With ωB97M-V/C-PCM//B3LYP-D4 with no outer waters, we obtain for [Y(C2H4NO2)(H2O)6]²⁺ + C2H4NO2⁻ = [Y(C2H4NO2)2(H2O)4]⁺ + 2 H2O (aqueous) (ligand, in any protonation state: glycinate) (remark: the same calculation in ωB97M-V/SMD missed its lab check) a log10 of the binding constant at 25 °C of 15.4.

Calculations on an N atom (in a molecule with no bond to the surface; bonded to 3 C; one of 2 alike) of intact adsorbed 1,3-dimethylimidazol-2-ylidene on trimethylsilylated α-cristobalite SiO2(101) (2.4 OSiMe3/nm², 2.4 OH/nm²) (adsorbed at a surface density of 0.61 × 10¹⁴ per cm²) with r2SCAN+rVV10 (remark: one of several forms of this termination) yield a shortest bond length N-C of 1.35 Å, a longest bond length N-C of 1.45 Å and a height above the adsorbate-free surface's top heavy atom of -0.5 Å.

With r2SCAN on HSE06 geometries, we obtain for antisite Ga on the As sublattice adjacent to a N atom occupying an As lattice site (Ga_{As}–N_{As}) in ZB GaAs (charge -1, spin 1/2, about C1 symmetry, nucleus: N with 4 Ga at 2.03 to 2.07 Å, part of the defect, 3.96 Å from the atom with the most spin) a quadrupole coupling eQVzz/h of ¹⁴N of -0.57 MHz and a net spin on the atom (in its Voronoi cell) of -0.001 electrons.

With ωB97M-V without VV10//ωB97X-D3(BJ), we obtain for gaseous MgPhCl (name: chloro(phenyl)magnesium) (remark: not checked against measurements) a mean static electronic polarizability of 16.1 Å³.

Calculations on the gas-phase dissociative ionization e⁻ + WOCl4(thf) → WCl4(thf) + O⁺ + 2 e⁻ (thf: tetrahydrofuran) with B2GP-PLYP-D3(BJ)//ωB97X-D3(BJ) (remark: not checked against measurements) yield a thermochemical threshold energy at 0 K of 19.92 eV.

With DLPNO-CCSD(T)/CBS//B3LYP-D4 plus ωB97M-V/SMD solvation, we obtain for the aqueous reaction with reactants H2O2 and HfF3(NH2) and products NH3 and HfF3(OOH) (purely implicit solvation in pure water, undissociated molecules at 1 M) (remark: checked against only a few measurements) a Gibbs energy of reaction at 25 °C of -78.4 kJ/mol.

Calculations on the rearranged fluorinated (0001) surface of hexagonal La2O3, with F, after uptake of 5.0 HF per nm² (lateral cell area of 1.20 nm²) with HSE06//r2SCAN+rVV10 (remark: a rebuilt layer, which a real surface needn't reach) yield a highest occupied level of the slab's upper half (relative to vacuum) of -6.57 eV and a lowest unoccupied level of the slab's upper half (relative to vacuum) of -0.74 eV.

With hybrid DFT (HSE06), we obtain for a Mg atom occupying a Hf lattice site adjacent to a Sc atom occupying a Hf lattice site (Mg_{Hf}–Sc_{Hf}) in baddeleyite-type HfO2 (charge 0, spin 1/2, about C1 symmetry, nucleus: Hf with 7 O at 2.05 to 2.31 Å, 3.12 Å from the atom with the most spin) (remark: the isotropic part lacks core polarization) an isotropic ¹⁷⁷Hf hyperfine coupling a of -7.47 MHz and an axial ¹⁷⁷Hf hyperfine coupling b (A∥ = a + 2b) of 0.31 MHz.

With ωB97X-D3(BJ), we obtain for the transition state for the gas-phase ligand-exchange reaction SiH2I2 + Al(CH3)2Cl → SiHClI2 + AlH(CH3)2 (reaction path with 2S+1 = 1) a Al-H distance (forming bond) of 1.72 Å and a Al-H Mayer bond order (forming bond) of 0.36.

With LAK on r2SCAN geometries, we obtain for an O atom (bonded to 3 In and 1 Zn; 3.25 Å from the defect) at an O vacancy (charge 0; the missing O was bonded to 2 In, 1 Ga and 1 Zn; nearest metals Ga at 2.2 Å, Zn at 2.2 Å, In at 2.3 Å, In at 2.6 Å and In at 3.0 Å) in In-Ga-Zn oxide (amorphous, 2:1:1 metal atomic ratio) (remark: such values missed their lab check; a learned potential made the glass; includes a lasting rearrangement of the glass) a quadrupole coupling C_Q of ¹⁷O of 1.67 MHz.

Calculations on an O atom (bonded to 2 In and 1 Ga; 2.60 Å from the defect) at an O vacancy holding one H (charge -1; as H on metal; the missing O was bonded to 1 In and 2 Ga; nearest metals In at 1.8 Å, Ga at 1.8 Å, Ga at 2.4 Å, Zn at 2.8 Å and In at 2.9 Å) in amorphous In-Ga-Zn oxide (In:Ga:Zn = 2:3:1) with DFT (r2SCAN) (remark: such values missed their lab check; a learned potential made the glass; metals trap two of the electrons, and in HSE06 such forms are almost never as stable as charge +1) yield a quadrupole coupling C_Q of ¹⁷O of 5.13 MHz and a field-gradient asymmetry η of 0.51.

Calculations on a Zr atom (in Cl3Zr; bonded to 3 Cl, and to N of the surface) of the adsorbed product of the step ZrCl4 → ZrCl3* + Cl* on pristine TiN(100) (adsorbed at a surface density of 0.86 × 10¹⁴ per cm²) with RPBE ΔSCF on r2SCAN+rVV10 geometries (remark: not checked against measurements; the product may have lower forms; less sure for a transition metal in a compound) yield a core-level Zr 3d5/2 binding-energy shift (relative to Zr bonded to 4 Cl in gaseous ZrCl4, after adding the adsorbate-free surface's work function) of -6.16 eV.